Calculated properties

Within HISS, Mg₂AgGaTe₄ (space group No. 121) is found to have a computed energy band gap of 2.57 eV.